Calculated properties

When a parallel two-layer stack with HfSe2 (AbC) below and SnSe2 (BcA) above (stacking sequence read from the bottom up, capital letters denote anions, lattice-matched by strain) is calculated with HSE06 on r²SCAN+rVV10 geometries (remark: not checked against measurements), the Γ-point valence band edge referenced to the upper vacuum level is -6.248 eV, the fraction of the VBM state localized on layer 1 from the bottom is 98 %, the fraction of the VBM state localized on layer 2 from the bottom is 2 %, the M-point conduction-band minimum (CBM) measured from the upper-surface vacuum level is -5.089 eV, the layer-projected weight of the conduction band minimum (CBM) on layer 1 from the bottom is 24 % and the layer-projected weight of the conduction band minimum (CBM) on layer 2 from the bottom is 76 %.